Calculated properties

Crystal, Method, Remark, Result
CH₃CH₂CH₂CH₃/Ru(10-15), rev-vdW-DF2, -, "ΔE_ZPE,ads -0.04 eV; net charge of the adsorbed species by Bader analysis 0.03 e; work function shift on adsorption at 1 adsorbate per 1.35 nm² -0.70 eV; highest unscaled harmonic adsorbate frequency ω_max 3008 cm⁻¹"
MoH2Cp2 adsorbed on Si-terminated hexagonal MoSi2(10-11), rev-vdW-DF2, -, "ΔE_ZPE,ads -0.01 eV; net charge of the adsorbed species by Bader analysis 0.00 e; work function shift on adsorption at 1 adsorbate per 1.78 nm² -1.06 eV; highest unscaled harmonic adsorbate frequency ω_max 3164 cm⁻¹"
CH₃C(CH₂)OH/Mo(110), rev-vdW-DF2, -, "ΔE_ZPE,ads -0.05 eV; net charge of the adsorbed species by Bader analysis -0.75 e; work function shift on adsorption at 1 adsorbate per 1.12 nm² -0.59 eV; highest unscaled harmonic adsorbate frequency ω_max 3521 cm⁻¹"
AlCl₃/Rh(211), rev-vdW-DF2, "some starts fell apart, so it may be short-lived", "ΔE_ZPE,ads 0.01 eV; net charge of the adsorbed species by Bader analysis 0.26 e; work function shift on adsorption at 1 adsorbate per 1.07 nm² 0.23 eV; highest unscaled harmonic adsorbate frequency ω_max 377 cm⁻¹"
SiHF₃/Ir(111), rev-vdW-DF2, -, "ΔE_ZPE,ads 0.01 eV; net charge of the adsorbed species by Bader analysis -0.04 e; work function shift on adsorption at 1 adsorbate per 1.03 nm² 0.11 eV; highest unscaled harmonic adsorbate frequency ω_max 2267 cm⁻¹"
SiF2I2 adsorbed on Si-terminated CoSi2(111), rev-vdW-DF2, -, "ΔE_ZPE,ads 0.02 eV; net charge of the adsorbed species by Bader analysis -0.01 e; work function shift on adsorption at 1 adsorbate per 1.12 nm² 0.01 eV; highest unscaled harmonic adsorbate frequency ω_max 912 cm⁻¹"